When KYGe2Br8 (space group P-1) is calculated with r2SCAN+rVV10, the hole effective mass at 18° from [1$\bar{1}$0] is 0.80 m0, the hole effective mass at 13° from [11$\bar{1}$] is 2.5 m0 and the hole effective mass at 23° from [101] is 6.0 m0.

We ran r2SCAN+U on AgCoScF$_6$ (space group P$\bar{3}$1c) and found that its basal-plane hole effective mass is 17 m0 and its c-axis hole mass m$_h$,c is 5.3 m0.

We ran r2SCAN+rVV10 on NaGdCl$_4$ (space group P$\bar{1}$) and found that its m$_h$ at 46° to [001] is 2.6 m0, its hole mass 44° off the bc-plane normal is 7.0 m0 and its hole effective mass at 20° from the b axis is 24 m0.

We ran r²SCAN on Ca$_3$Cr$_2$H$_{12}$ (space group P$\bar{3}$m1) and found that its basal-plane hole effective mass is 16 m0 and its c-axis hole mass m$_h$,c is 22 m0.